Crystal & System & Functional & Remark & Result \\
\hline
InGaZnO4 in the amorphous phase & In atom (bonded to 6 O; 2.28 Å from the defect) at an O vacancy (charge +2; the missing O was bonded to 1 In and 3 Zn; nearest metals Zn at 2.0 Å, Zn at 2.1 Å, In at 2.3 Å, Zn at 2.6 Å and In at 3.2 Å) & LAK on r²SCAN geometries & such values missed their lab check, which had only other elements; a learned potential made the glass & ¹¹⁵In NQCC (C_Q) 307 MHz \\
a-InGaO (In:Ga = 1:1) & In atom (bonded to 6 O at 2.08 to 2.42 Å), defect-free, quenched sample 4 & r²SCAN & such values missed their lab check, which had only other elements; a learned potential made the glass & ¹¹⁵In NQCC (C_Q) -269 MHz; electric-field-gradient (EFG) asymmetry η 0.15 \\
amorphous In-Ga-Zn-O (In:Ga:Zn = 2:3:1) & In atom (bonded to 5 O and 1 H; to 6 O without the defect; 1.80 Å from the defect) at an O vacancy holding two H (charge 0; as two H on metals; the missing O was bonded to 2 In, 1 Ga and 1 Zn; nearest metals In at 1.8 Å, Ga at 2.1 Å, Zn at 2.4 Å, In at 2.4 Å and In at 3.4 Å) & HSE06 on r²SCAN geometries & such values missed their lab check, which had only other elements; a learned potential made the glass & ¹¹⁵In NQCC (C_Q) 205 MHz \\
amorphous In-Ga-Zn-O (In:Ga:Zn = 1:3:2) & In atom (bonded to 5 O at 2.06 to 2.23 Å), defect-free, quenched sample 3 & r²SCAN with semicore states & such values missed their lab check, which had only other elements; a learned potential made the glass; the sign means little, as η is near 1 & ¹¹⁵In NQCC (C_Q) -272 MHz \\
amorphous In2O3 & In atom (neighbours O at 2.09, 2.12, 2.14, 2.22, 2.33 and 2.34 Å; nearest metal In at 3.37 Å; 2.57 Å from the defect) at interstitial H (charge +1; as a hydroxyl; nearest metals In at 2.5 Å, In at 2.6 Å, In at 2.7 Å, In at 2.8 Å and In at 3.0 Å) & LAK on r²SCAN geometries & such values missed their lab check, which had only other elements; a learned potential made the glass & ¹¹⁵In NQCC (C_Q) -210 MHz; electric-field-gradient (EFG) asymmetry η 0.56 \\
amorphous In-Ga-Zn oxide (In:Ga:Zn = 3:1:1) & In atom (bonded to 5 O; 2.68 Å from the defect) at an O vacancy (charge +2; the missing O was bonded to 1 In and 3 Zn; nearest metals Zn at 2.2 Å, Zn at 2.6 Å, In at 2.7 Å, Zn at 2.7 Å and Zn at 3.3 Å) & r²SCAN & such values missed their lab check, which had only other elements; a learned potential made the glass; the sign means little, as η is near 1 & ¹¹⁵In NQCC (C_Q) -298 MHz; electric-field-gradient (EFG) asymmetry η 0.96 \\
a-InGaO (In:Ga = 3:1) & In atom (bonded to 5 O at 2.05 to 2.24 Å) (the higher in coupling of 2 such), defect-free, quenched sample 3 & HSE06 on r²SCAN geometries & such values missed their lab check, which had only other elements; a learned potential made the glass & ¹¹⁵In NQCC (C_Q) 326 MHz \\
a-InZnO (In:Zn = 2:1) & In atom (bonded to 6 O at 2.08 to 2.27 Å), defect-free, quenched sample 1 & LAK on r²SCAN geometries & such values missed their lab check, which had only other elements; a learned potential made the glass & ¹¹⁵In NQCC (C_Q) 112 MHz \\
amorphous In-Ga-Zn-O (In:Ga:Zn = 10:1:1) & In atom (bonded to 5 O at 1.99 to 2.26 Å), defect-free, quenched sample 4 & r²SCAN with semicore states & such values missed their lab check, which had only other elements; a learned potential made the glass & ¹¹⁵In NQCC (C_Q) -272 MHz \\
amorphous In-Ga-Zn-O (In:Ga:Zn = 4:1:1) & In atom (bonded to 6 O; to 5 O without the defect; 2.72 Å from the defect) at interstitial H (charge +1; as a hydroxyl; nearest metals In at 2.7 Å, In at 2.7 Å, In at 2.8 Å, In at 3.0 Å and In at 3.1 Å) & HSE06 on r²SCAN geometries & such values missed their lab check, which had only other elements; a learned potential made the glass; the structure isn't a minimum in HSE06; includes a lasting rearrangement of the glass; the sign means little, as η is near 1 & ¹¹⁵In NQCC (C_Q) -104 MHz \\
amorphous In-Ga-Zn-O (In:Ga:Zn = 5:1:3) & In atom (bonded to 6 O at 2.13 to 2.32 Å), defect-free, quenched sample 4 & r²SCAN with semicore states & such values missed their lab check, which had only other elements; a learned potential made the glass & ¹¹⁵In NQCC (C_Q) 116 MHz \\
amorphous In-Ga-Zn-O (In:Ga:Zn = 1:1:2) & In atom (with a share of the trapped electrons; neighbours O at 2.14, 2.17, 2.34 and 2.45 Å; nearest metal Zn at 2.62 Å; 1.8 Å from the defect) at an O vacancy (charge 0; the missing O was bonded to 2 In and 2 Zn; nearest metals Zn at 1.7 Å, In at 1.8 Å, In at 2.5 Å, Zn at 2.6 Å and Zn at 3.5 Å) & LAK on r²SCAN geometries & such values missed their lab check, which had only other elements; a learned potential made the glass & ¹¹⁵In NQCC (C_Q) -363 MHz; electric-field-gradient (EFG) asymmetry η 0.69 \\